Calculated properties

crystal  functional  remark  distance to the nearest Rh atom (at its lowest site) [Å]  height above the clean surface's outermost atom (at its lowest site) [Å]  Bader charge (at its lowest site) [e]  magnitude of its Hirshfeld spin moment (at its lowest site) [μB]
lone Ru ad-atom on Rh(110)  PBEsol  functionals disagree on its spin  2.47  1.19  0.10  0.84